Calculated properties

crystal & symmetry & functional & net magnetic moment μ [Bohr magnetons per atom] \\
\hline
AgCu(SO4)2 & R-3 & r²SCAN & 0.17 \\
FePd5Pt2 & Pbam & r²SCAN & 0.72 \\
CrNi2Cu & P4/mmm & r²SCAN & 0.00 \\
Y3CoNi & C2/m & r²SCAN & 0.00 \\
BaScSb & I4/mmm & r2SCAN+rVV10 & 0.30 \\
Y6IrS4 & Cmcm & r²SCAN & 0.04 \\
CeEuCo4Si4 & P4/mmm & r²SCAN & 0.57 \\
Sc7Hf & Fm-3m & r²SCAN & 0.39 \\